Calculations on the reaction O-H* + MoO2Cl2 → O-MoO2Cl* + HCl at a full inhibitor layer of 1,2,4-triazole (bound by triazole + OH* → C2H2N3* + H2O; 3.4 per nm²) on a-SiO2 (4.1 OH/nm²) (1.45 nm² cell) with r²SCAN+rVV10 (remark: not checked against measurements; one patch of a glass that a learned potential made; the slab has a lower form) yield a ΔETS (vs. separated reactants) of 1.42 eV, an activation barrier from the adsorbed state of 2.51 eV, a ΔE, separated reactants → adsorbed products of 1.08 eV and a ΔE_rxn (separated reactants → separated products) of 0.76 eV.